DFT results

Ca2LaRuO6 [Pc, no. 7], T = 600 K; r²SCAN; size of cubic forces relative to harmonic forces in per cent for classical thermal motion: 22; percent 4-phonon contribution to τ⁻¹ of heat-carrying phonons: 22; tunnelling contribution as a percentage of thermal conductivity: 47
defect chalcopyrite ZnGa2Se4 [I-4], at 300 K; r²SCAN; size of cubic forces relative to harmonic forces in per cent for classical thermal motion: 18; percent 4-phonon contribution to τ⁻¹ of heat-carrying phonons: 8; tunnelling contribution as a percentage of thermal conductivity: 1
Sm4O4Se3 [Amm2, no. 38], T = 600 K; r²SCAN; size of cubic forces relative to harmonic forces in per cent for classical thermal motion: 23; percent 4-phonon contribution to τ⁻¹ of heat-carrying phonons: 10; tunnelling contribution as a percentage of thermal conductivity: 11
MgMnAsO6 [P-31c, no. 163], T = 300 K; r2SCAN+U; size of cubic forces relative to harmonic forces in per cent for classical thermal motion: 16; percent 4-phonon contribution to τ⁻¹ of heat-carrying phonons: 2; tunnelling contribution as a percentage of thermal conductivity: 4
Ba3LaInO6 [R-3c, no. 167], T = 300 K; r²SCAN; size of cubic forces relative to harmonic forces in per cent for classical thermal motion: 16; percent 4-phonon contribution to τ⁻¹ of heat-carrying phonons: 8; tunnelling contribution as a percentage of thermal conductivity: 13
LaAl(BO3)2 [R-3, no. 148], T = 300 K; r²SCAN; size of cubic forces relative to harmonic forces in per cent for classical thermal motion: 13; percent 4-phonon contribution to τ⁻¹ of heat-carrying phonons: 11; tunnelling contribution as a percentage of thermal conductivity: 8
Cs2Ag2PaTe4 [C2/m, no. 12], T = 300 K; r2SCAN+rVV10; size of cubic forces relative to harmonic forces in per cent for classical thermal motion: 25; percent 4-phonon contribution to τ⁻¹ of heat-carrying phonons: 23; tunnelling contribution as a percentage of thermal conductivity: 16
CoNi7Si8 [P-1, no. 2], T = 300 K; r²SCAN; size of cubic forces relative to harmonic forces in per cent for classical thermal motion: 17; percent 4-phonon contribution to τ⁻¹ of heat-carrying phonons: 2